Computed values

Calculations on W(110) + 14.2 Cl/nm² (adsorbed on the bare surface) (0.85 nm² cell) with RPBE//r2SCAN+rVV10 (remark: a rebuilt layer, which a real surface needn't reach; r2SCAN+rVV10 missed its lab check on level shifts) yield an E_vac − EF of 5.42 eV and a ΔΦ relative to the unmodified surface of 0.77 eV.

With LDA on r2SCAN geometries, we obtain for slip by 1/2[1-10] on (110) in cubic Ru (Fm-3m) (remark: not checked against measurements) an unstable SFE with out-of-plane relaxation only of 1582 mJ/m².

With RPBE//rev-vdW-DF2, we obtain for the reaction HI* → H* + I* on Si-terminated TiSi(210) (axes b < c < a) (remark: not checked against measurements) a ΔEr (each adsorbed species calculated separately) of -0.94 eV.

With CCSD(T)//PBE0-D3(BJ), we obtain for the gas-phase reaction Ir(allyl)(CO)2 → Ir(CO)2 + allyl (remark: not checked against measurements; spin-orbit coupling is treated only roughly; the program warned about an electronic state) a DH_298 (bond dissociation enthalpy) of 342.1 kJ mol⁻¹.

With r2SCAN meta-GGA, we obtain for Al0.67Sc0.33N, layered hexagonal, buckling suppressed by constraint, B dopant on 8.33% of cation sites (clamped to the wurtzite phase's (0001) plane at +1% biaxial strain, one quasi-random Al28Sc16B4N48 cell) (remark: not checked against measurements) a unit-cell parameter a of 3.280 Å and a c-axis length of 4.571 Å.

With r2SCAN-D4//PBE0-D3(BJ), we obtain for the gas-phase reaction ZnMe(nBu) → ZnHMe + C4H8 (C4H8: 1-butene) (remark: not checked against measurements) a heat of reaction at 298 K (ΔH, negative if exothermic) of 97.8 kJ mol⁻¹.

Calculations on anatase TiO2 with 1 Ba for Ti and 1 O vacancy in 8 formula units (lowest arrangement found, stress-free, space group Cm, the ideal anatase cell's axes a ≤ b) with DFT-LDA (remark: the same calculation in PBEsol on the r2SCAN+rVV10 structure missed its lab check; the anatase cell is probably only metastable; the anatase cell is partly reconstructed; functionals give different space groups) yield an optical dielectric constant along the a axis of 6.17, an electronic dielectric constant ε∞ along b of 5.33 and an optical dielectric constant along the c axis of 5.45.

Calculations on an O atom (bonded to 4 In; 3.67 Å from the defect) at an O vacancy holding two H (charge 0; as two H on metals; the missing O was bonded to 4 In; nearest metals In at 2.1 Å, In at 2.2 Å, In at 2.3 Å, In at 2.3 Å and In at 3.4 Å) in amorphous In-Ga-Zn oxide (In:Ga:Zn = 10:1:1) with r2SCAN meta-GGA (remark: such values missed their lab check; a learned potential made the glass) yield a ¹⁷O NMR quadrupolar coupling parameter C_Q of 2.59 MHz and an electric field gradient asymmetry parameter of 0.48.

Calculations on the gas-phase reaction FeBr2(CO)2⁻ → FeBr2(CO)⁻ + CO with ωB97M-V//ωB97X-D3(BJ) (remark: not checked against measurements) yield a dissociation energy at 0 K of 0.61 eV.

With r2SCAN meta-GGA, we obtain for Ga-site Zr (ZrGa) in monoclinic InGaZnO4 (P2/m) (Ga and Zn ordered in rows, charge +1, atom: O with 1 Ga at 1.89 Å, 2 Zn at 2.03 to 2.04 Å and 1 Zr at 2.21 Å, 2.2 Å from the defect) an O Bader charge q (ground state) of -1.34 e and a change in O Bader charge relative to the perfect crystal of -0.04 e.

Calculations on a C atom (in a molecule with no bond to the surface; bonded to O and 2 C; one of 2 alike) of intact adsorbed acetylacetone (enol) on hydroxylated α-Al2O3(0001) (15.3 bridging OH/nm²) (coverage 0.73 per nm²) with r2SCAN+rVV10 yield a r(C-O) of 1.26 Å, a shortest C–C bond length of 1.43 Å, a longest C–C bond length of 1.49 Å and a height z (z = 0 at the top heavy atom of the adsorbate-free surface) of 2.9 Å.

With PBE0-D3(BJ), we obtain for the gas-phase reaction B(NiPr2)3 → B(NiPr2)2 + NiPr2 (remark: not checked against measurements) a DH_298 (bond dissociation enthalpy) of 373.8 kJ mol⁻¹ and a reaction entropy at a temperature of 298 K and a pressure of 1 bar of 259 J/(mol K).